Computed values

We ran r2SCAN+U+rVV10 on MnLiI$_3$ (space group C2/m, no. 12) and found that its energy per unit area required to peel a layer from the bulk is 12.9 meV/Å^2.
When Ta$_3$Te$_4$Se$_2$ (space group C2/m, no. 12) is calculated with r2SCAN+D4, the energy per unit area required to peel a layer from the bulk is 20.6 meV/Å^2.